DFT results

| Formula | Space group | Functional | Modulus of rigidity (G) [GPa] | Elastic modulus [GPa] |
|---|---|---|---|---|
| Ba2Ti5O9 | P4/mmm | r²SCAN+rVV10 | 96 | 247 |
| full-Heusler ScCo2Sn | - | r2SCAN | 88 | 213 |